r2SCAN meta-GGA gives Cu3Ti-type Cu3Sn (+4.5% shear strain between [010] and [100]) a lowest optical phonon at the zone centre (negative if imaginary) of 91.81 cm⁻¹.
r2SCAN+D3(BJ) gives LiAuF4 (I4/mcm) (remark: without LO-TO splitting) a highest zone-center phonon frequency of 588 cm⁻¹.
AM05 predicts that delafossite CuAlO2 (R-3m) (+1.6% uniaxial strain along [11-20]) has an energy relative to the unstrained cell of 2.163 meV/atom and a uniaxial stress, positive in tension of 4.314 GPa.
GGA-PBEsol predicts that HfNbMo2C4 (Pmm2) has a formation energy of -0.38 eV per atom.
rVV10 predicts that Hf2ZrSe2Te4 (P3m1) (+1.6% uniaxial strain along [11-20], other dimensions held) has a density of states within about 0.2 eV of the Fermi level of 0.222 states/eV per atom, an energy relative to the unstrained cell of 1.644 meV/atom and a uniaxial stress, positive in tension of 1.204 GPa.
GGA-PBEsol gives Sc4N2SbTe (P-6m2) a formation energy of -1.44 eV per atom.
DFT-LDA gives MgY3C (Pm-3m) a formation energy of -0.22 eV per atom.
r2SCAN meta-GGA predicts that La2RuP (Amm2) has a volume of 24.0 Å³ per atom.
GGA-PBEsol predicts that Ba2CaSnSe4 (P2/m) has a formation energy of -1.62 eV per atom.
GGA-PBEsol gives In2TaNbO8 (P2) (-0.75% biaxial strain in the (010) plane) an energy relative to the unstrained cell of 1.184 meV/atom and a mean in-plane stress, positive in tension of -2.100 GPa.
HSE06 hybrid DFT gives ScNiAs (F-43m) (-1% biaxial strain in the (001) plane) a calculated smallest direct gap of 1.641 eV.
MACE-MPA-0+D3(BJ) (machine-learned potential) predicts that InGaAl3P5 (Imm2) (+0.5% biaxial strain in the (001) plane) has a volume of 21.3 Å³ per atom.
HSE06 hybrid DFT gives VMn3Ga2C2 (P3m1) a volume of 12.0 Å³ per atom.
BLYP gives Mg2CdZnO4 (P-4m2) (+1% uniaxial strain along [001], other dimensions held) a calculated band gap of 1.38 eV.
HSE12s predicts that TaVGe (P-62m) has a density of states within about 0.2 eV of the Fermi level of 0.125 states/eV per atom, a spin polarisation near the Fermi level of -14.61 % and a largest spin moment on one atom of 1.871 μB.
SOGGA predicts that HgP2 (I4122) has a volume of 21.5 Å³ per atom.